DFT results

amorphous Si3N4 with 4.3 NH2 and 4.3 NH per nm² versus amorphous SiO2 with 4.1 OH per nm², initial uptake of bis(cyclopentadienyl)dihydridomolybdenum with no inhibitor, precursor at 10 Pa | transition-state theory on r²SCAN+rVV10 (no better than guessing on published processes) (remark: this method missed its lab check on sticking probabilities; first steps on ideal surfaces, not a film's selectivity; one patch of a glass that a learned potential made; the limits are for a further step that takes 1 s or no time; the slab has a lower form; this approach missed its lab check on selectivity; uptake on SiO2 may be too high) | lower limit of the base-10 logarithm of the rate of uptake on Si3N4 relative to that on SiO2 at 150 °C: -21.8 | lower limit of the base-10 logarithm of the rate of uptake on Si3N4 relative to that on SiO2 at 250 °C: -14.0 | upper estimate of the log10 relative uptake rate, Si3N4 versus SiO2, at 150 °C: -14.4 | upper estimate of the log10 relative uptake rate, Si3N4 versus SiO2, at 250 °C: -11.8